Calculated properties

[SevenNet-l3i5 (machine-learned potential)] ZrAu2CaS4 (#7): Hill-averaged shear modulus GH = 10.40 GPa, aggregate Young's modulus Y (VRH) = 28.79 GPa
[SevenNet-0 (machine-learned potential)] ScAgCs2Cl6 (#123): Hill-averaged shear modulus GH = 9.65 GPa, aggregate Young's modulus Y (VRH) = 24.91 GPa, second-order elastic constant C11 = 49.63 GPa, second-order elastic constant C12 = 20.13 GPa, second-order elastic constant C13 = 10.80 GPa, second-order elastic constant C33 = 19.78 GPa